Relaxed structures from a DFT study of the reaction SiH3CH3* → SiH2CH3* + H* on Si-terminated C54-TiSi2(111) precovered with 10.3 CH3 per nm²

They can include metastable forms and reference structures, such as a clean host or a free molecule. Learned potentials proposed many of the starting structures, and made any amorphous part.

A slab (C14H42Si48Ti24), relaxed in rev-vdW-DF2 with the first 30 atoms held:
128
Lattice="11.8869 0 0 -3.2621 11.4608 0 0 0 27.5" pbc="T T F"
Si 0.07 2.651 6
Si 6.014 2.651 6
Si 2.945 6.471 6
Si 8.889 6.471 6
Si -0.123 10.292 6
Si 5.82 10.292 6
Si 3.042 1.896 6.934
Si 8.986 1.896 6.934
Si -0.026 5.716 6.934
Si 5.917 5.716 6.934
Si 2.849 9.536 6.934
Si 8.792 9.536 6.934
Ti 5.072 0.384 7.256
Ti 11.016 0.384 7.256
Ti 2.004 4.204 7.256
Ti 7.947 4.204 7.256
Ti -1.065 8.024 7.256
Ti 4.879 8.024 7.256
Ti -0.968 3.448 8.19
Ti 4.975 3.448 8.19
Ti 1.907 7.269 8.19
Ti 7.85 7.269 8.19
Ti -1.162 11.089 8.19
Ti 4.782 11.089 8.19
Si 1.062 1.936 8.512
Si 7.005 1.936 8.512
Si 3.937 5.757 8.512
Si 9.88 5.757 8.512
Si 0.868 9.577 8.512
Si 6.812 9.577 8.512
Si 3.975 1.227 9.426
Si 0.955 5.03 9.406
Si 3.836 8.837 9.443
Si 9.888 1.219 9.481
Si 6.855 5.077 9.49
Si -2.109 8.84 9.456
Si 2.689 11.078 9.643
Si 2.912 3.464 9.683
Si -0.147 7.231 9.654
Si 8.64 11.07 9.719
Si 8.832 3.494 9.756
Si 5.868 7.301 9.853
Si -0.033 2.676 10.461
Si 5.915 2.697 10.528
Si 2.94 6.542 10.515
Si 8.834 6.437 10.716
Si 5.681 10.3 10.713
Si -0.247 10.351 10.687
Ti 1.748 8.748 11.033
Ti 1.955 1.204 11.068
Ti -0.938 4.955 11.121
Ti 7.82 8.816 11.127
Ti 4.875 4.985 11.168
Ti 7.955 1.178 11.254
Ti 4.93 0.456 11.783
Ti -1.091 8.058 11.807
Ti 10.871 0.464 11.9
Ti 1.945 4.202 11.873
Ti 7.705 4.315 11.958
Si 0.951 6.502 12.026
Ti 4.652 8.029 11.954
Si 3.543 10.275 12.149
Si 3.888 2.701 12.318
Si 9.741 2.887 12.357
Si -2.249 10.308 12.404
Si 6.217 2.408 13.046
Si 0.166 2.636 12.965
H -1.23 5.349 13.109
Si 3.112 6.304 13.105
Si 8.303 6.791 13.081
C -0.553 6.244 13.228
H 3.476 0.458 13.296
C 9.197 0.539 13.326
H 8.08 0.589 13.324
Si 5.989 6.045 13.32
Si 6.68 8.429 13.39
H 6.174 10.921 13.41
H -1.217 7.108 13.536
Si 0.176 9.373 13.524
C 3.83 9.594 13.936
C 3.129 3.172 14.047
H 8.145 4.23 14.022
H 4.261 8.554 14.001
C 0.66 11.151 13.983
H 1.76 11.276 14.049
C 9.047 3.561 14.059
H 2.244 3.852 14.067
H -0.011 6.035 14.163
C -2.664 10.966 14.199
H 11.551 0.093 14.285
H 9.497 1.039 14.258
H 2.832 9.471 14.378
H 1.393 0.155 14.588
H 2.812 2.253 14.558
H 3.896 3.673 14.645
H 9.816 4.161 14.558
H 4.453 10.219 14.588
H 8.747 2.75 14.733
C 0.093 2.776 14.92
C 8.994 6.822 14.908
H -2.781 10.097 14.863
C 6.255 2.079 14.964
C 2.836 6.348 15.024
H 0.278 11.446 14.973
H 9.707 6.024 15.143
H 9.484 7.785 15.113
H 6.847 1.17 15.164
H 0.114 3.829 15.248
C 5.868 5.55 15.18
H 1.76 6.483 15.205
C 6.672 9.021 15.222
H 5.235 1.897 15.332
H 11.062 2.311 15.308
C 0.277 8.707 15.331
H 6.518 10.106 15.293
H 0.947 2.27 15.386
H 5.135 4.758 15.362
H 6.688 2.902 15.546
H 6.84 5.16 15.516
H 3.142 5.429 15.538
H 3.357 7.194 15.497
H 0.03 7.651 15.488
H 8.145 6.721 15.595
H 7.61 8.788 15.736
H 5.608 6.4 15.826
H 5.852 8.534 15.77
H 1.26 8.902 15.79
H -0.46 9.306 15.897
